First-principles data

Crystal	Symmetry	System	Method	Remark	Result
β-Si₃N₄	-	vanadium at the Si position, charge -1, spin 1, about Cs symmetry, nucleus: N with 2 Si at 1.69 Å and 1 V at 1.94 Å, 1.94 Å from the atom with the most spin	DD-PBE0 on HSE06 geometries	-	isotropic ¹⁴N hyperfine coupling a -4.57 MHz; axial ¹⁴N hyperfine coupling b (A∥ = a + 2b) 0.10 MHz; net spin on the atom (in its Voronoi cell) 0.028 electrons
c-BN	-	Mg–vacancy complex (Mg_{B}–v_{N}), charge +1, spin 1/2, about C3v symmetry, nucleus: N with 4 B at 1.48 to 1.61 Å, 1.48 Å from the atom with the most spin, mean of 3 alike	PBEsol on HSE06 geometries	-	isotropic ¹⁴N hyperfine coupling a -0.34 MHz; axial ¹⁴N hyperfine coupling b (A∥ = a + 2b) 1.39 MHz; quadrupole coupling eQVzz/h of ¹⁴N -0.48 MHz; net spin on the atom (in its Voronoi cell) 0.021 electrons
wurtzite AlN	P63mc	Ge on Al's site next to interstitial H, charge -1, spin 1/2, about Cs symmetry, nucleus: N with 3 Al at 1.85 to 1.87 Å and 1 Ge at 2.10 Å, 2.1 Å from the atom with the most spin	hybrid DFT (HSE06)	this charge is never the stable one	isotropic ¹⁴N hyperfine coupling a 60.1 MHz; axial ¹⁴N hyperfine coupling b (A∥ = a + 2b) 6.30 MHz; quadrupole coupling eQVzz/h of ¹⁴N 1.07 MHz; field-gradient asymmetry η 0.50; net spin on the atom (in its Voronoi cell) 0.138 electrons; net s spin on the atom (in its PAW sphere) 0.020 electrons
rutile GeO2	P42/mnm	N on O's site next to N on O's site, charge +1, spin 1/2, about C1 symmetry, nucleus: N with 1 N at 1.44 Å and 2 Ge at 1.92 to 1.93 Å, part of the defect and with the most spin	PBEsol on HSE06 geometries	this charge is never the stable one	isotropic ¹⁴N hyperfine coupling a 24.0 MHz; axial ¹⁴N hyperfine coupling b (A∥ = a + 2b) 31.2 MHz; quadrupole coupling eQVzz/h of ¹⁴N -3.94 MHz; net spin on the atom (in its Voronoi cell) 0.597 electrons
cubic Y₂O₃	-	N–vacancy complex (N_{O}–v_{Y}), charge -3, spin 1/2, on the Y site with 6 O at a mean 2.28 Å, about C1 symmetry, nucleus: N with 3 Y at 2.22 to 2.31 Å, part of the defect and with the most spin	PBEsol on HSE06 geometries	-	isotropic ¹⁴N hyperfine coupling a 14.8 MHz; axial ¹⁴N hyperfine coupling b (A∥ = a + 2b) 33.8 MHz; quadrupole coupling eQVzz/h of ¹⁴N 6.49 MHz; net spin on the atom (in its Voronoi cell) 0.857 electrons
Si2N2O	Cmc21	P on Si's site next to P on Si's site, charge -1, spin 1/2, about C1 symmetry, nucleus: N with 2 Si at 1.71 to 1.74 Å and 1 P at 1.73 Å, 1.73 Å from the atom with the most spin	DD-PBE0 on HSE06 geometries	this charge is never the stable one	isotropic ¹⁴N hyperfine coupling a 2.15 MHz; axial ¹⁴N hyperfine coupling b (A∥ = a + 2b) 3.16 MHz; quadrupole coupling eQVzz/h of ¹⁴N -2.62 MHz; net spin on the atom (in its Voronoi cell) 0.069 electrons
wurtzite GaN	P63mc	F on N's site next to Fe on Ga's site, charge +2, spin 5/2, about Cs symmetry, nucleus: N with 1 Fe at 1.91 Å and 3 Ga at 1.95 to 1.97 Å, 1.91 Å from the atom with the most spin, mean of 2 alike	r2SCAN on HSE06 geometries	in a test radical the isotropic part was over 25% off the all-electron value	isotropic ¹⁴N hyperfine coupling a 5.63 MHz; axial ¹⁴N hyperfine coupling b (A∥ = a + 2b) 1.01 MHz
3C-SiC	-	N–vacancy complex (N_{C}–v_{Si}), 3C polytype, charge -1, spin 1, about C3v symmetry, nucleus: N with 3 Si at 1.77 Å, part of the defect, 3.43 Å from the atom with the most spin	PBEsol on HSE06 geometries	-	isotropic ¹⁴N hyperfine coupling a -0.94 MHz; axial ¹⁴N hyperfine coupling b (A∥ = a + 2b) -0.03 MHz; quadrupole coupling eQVzz/h of ¹⁴N -2.66 MHz; net spin on the atom (in its Voronoi cell) 0.006 electrons